{"compound": "ZnInGeSb3", "space_group": "Cm, monoclinic", "method": "r2SCAN+rVV10", "shear modulus G [GPa]": 27, "Young's modulus [GPa]": 68}
{"compound": "Ca3Ir2Ga2", "space_group": "Pbcm, orthorhombic", "method": "DFT (r2SCAN)", "shear modulus G [GPa]": 29, "Young's modulus [GPa]": 76}